Calculated properties

When an O atom (bonded to 1 In, 1 Ga and 1 Zn; 2.86 Å from the defect) at interstitial H (charge +1; as a hydroxyl; nearest metals Ga at 2.4 Å, In at 2.7 Å, Zn at 2.9 Å, In at 2.9 Å and Zn at 3.2 Å) in low-density amorphous InGaZnO4 (4.75 g/cm³) is calculated with HSE06 on r2SCAN geometries (remark: such values missed their lab check; a learned potential made the glass), the ¹⁷O QCC (C_Q) is 5.29 MHz.